| crystal | symmetry | theory | result |
|---|---|---|---|
| K2MnSnI6 | R-3 | r2SCAN+U+rVV10 | I quadrupolar coupling constant C_Q (absolute value) 534 MHz; highest pure quadrupole resonance frequency of iodine 159 MHz |
| Ac2PH2Br | P-3m1 | DFT (r2SCAN) | H quadrupolar coupling constant C_Q (absolute value) 0.022 MHz; highest pure quadrupole resonance frequency of hydrogen 0.017 MHz; bromine electric field gradient (V_zz) 5.14 ×10²¹ V/m²; Br quadrupolar asymmetry parameter η_Q 0.00; Br quadrupolar coupling constant C_Q (absolute value) 38.4 MHz; highest pure quadrupole resonance frequency of bromine 19.2 MHz |
| RbScSnBr6 | P312 | r2SCAN+rVV10 | Sc quadrupolar coupling constant C_Q (absolute value) 1.56 MHz; highest pure quadrupole resonance frequency of scandium 0.333 MHz; tin electric field gradient (V_zz) 1.16 ×10²¹ V/m²; Sn quadrupolar asymmetry parameter η_Q 0.00; bromine electric field gradient (V_zz) -12.8 ×10²¹ V/m²; Br quadrupolar asymmetry parameter η_Q 0.44 |
| Zr2N2Se | Immm | DFT (r2SCAN) | N quadrupolar coupling constant C_Q (absolute value) 0.256 MHz; highest pure quadrupole resonance frequency of nitrogen 0.225 MHz; selenium electric field gradient (V_zz) -6.97 ×10²¹ V/m²; Se quadrupolar asymmetry parameter η_Q 0.51 |
| MgIn5Ga | P4/mmm | DFT (r2SCAN) | Ga quadrupolar coupling constant C_Q (absolute value) 3.76 MHz; highest pure quadrupole resonance frequency of gallium 1.88 MHz |
| Y3MnGa3Ge2 | P-62m | DFT (r2SCAN) | Ge quadrupolar coupling constant C_Q (absolute value) 53.9 MHz; highest pure quadrupole resonance frequency of germanium 8.99 MHz |
| CsNiI3 | P63/mmc | r2SCAN+U+rVV10 | Ni quadrupolar coupling constant C_Q (absolute value) 1.69 MHz; highest pure quadrupole resonance frequency of nickel 0.852 MHz; iodine electric field gradient (V_zz) -26.9 ×10²¹ V/m²; I quadrupolar asymmetry parameter η_Q 0.56; I quadrupolar coupling constant C_Q (absolute value) 448 MHz; highest pure quadrupole resonance frequency of iodine 128 MHz |
| Rb2Zn(SeO3)2 | R-3m | DFT (r2SCAN) | O quadrupolar coupling constant C_Q (absolute value) 8.35 MHz; highest pure quadrupole resonance frequency of oxygen 2.49 MHz |
| Ba2LaMoO6 | P2_1/c | r2SCAN+U | La quadrupolar coupling constant C_Q (absolute value) 40.4 MHz; highest pure quadrupole resonance frequency of lanthanum 8.53 MHz; molybdenum electric field gradient (V_zz) 7.82 ×10²¹ V/m²; Mo quadrupolar asymmetry parameter η_Q 0.27; Mo quadrupolar coupling constant C_Q (absolute value) 4.16 MHz; highest pure quadrupole resonance frequency of molybdenum 1.23 MHz |
| SrCa2TeO6 | P2_1/c | DFT (r2SCAN) | Ca quadrupolar coupling constant C_Q (absolute value) 3.16 MHz; highest pure quadrupole resonance frequency of calcium 0.623 MHz; tellurium electric field gradient (V_zz) -2.29 ×10²¹ V/m²; Te quadrupolar asymmetry parameter η_Q 0.81 |
| FrLa2AgS4 | Cmcm | r2SCAN+rVV10 | La quadrupolar coupling constant C_Q (absolute value) 19.1 MHz; highest pure quadrupole resonance frequency of lanthanum 4.09 MHz |
| Cs2ReClF6 | C2/m | DFT (r2SCAN) | Re quadrupolar coupling constant C_Q (absolute value) 1227 MHz; highest pure quadrupole resonance frequency of rhenium 368 MHz; chlorine electric field gradient (V_zz) -1.83 ×10²¹ V/m²; Cl quadrupolar asymmetry parameter η_Q 0.43; Cl quadrupolar coupling constant C_Q (absolute value) 3.61 MHz; highest pure quadrupole resonance frequency of chlorine 1.86 MHz |
| marsturite (NaCaMn3Si5O14(OH)) | - | r2SCAN+U | Ca quadrupolar coupling constant C_Q (absolute value) 3.61 MHz; highest pure quadrupole resonance frequency of calcium 0.725 MHz; hydrogen electric field gradient (V_zz) 1.70 ×10²¹ V/m²; H quadrupolar asymmetry parameter η_Q 0.15; H quadrupolar coupling constant C_Q (absolute value) 0.118 MHz; highest pure quadrupole resonance frequency of hydrogen 0.093 MHz |
| LaMgIrIn3 | Pmma | DFT (r2SCAN) | Mg quadrupolar coupling constant C_Q (absolute value) 18.8 MHz; highest pure quadrupole resonance frequency of magnesium 5.62 MHz |
| C5H12ClGaO | P2_1/c | r2SCAN+rVV10 | O quadrupolar coupling constant C_Q (absolute value) 8.60 MHz; highest pure quadrupole resonance frequency of oxygen 2.28 MHz; chlorine electric field gradient (V_zz) 14.8 ×10²¹ V/m²; Cl quadrupolar asymmetry parameter η_Q 0.13; Cl quadrupolar coupling constant C_Q (absolute value) 29.2 MHz; highest pure quadrupole resonance frequency of chlorine 14.6 MHz |
| TiTaInC | P-6m2 | DFT (r2SCAN) | Ta quadrupolar coupling constant C_Q (absolute value) 987 MHz; highest pure quadrupole resonance frequency of tantalum 211 MHz; carbon electric field gradient (V_zz) 0.18 ×10²¹ V/m²; C quadrupolar asymmetry parameter η_Q 0.00 |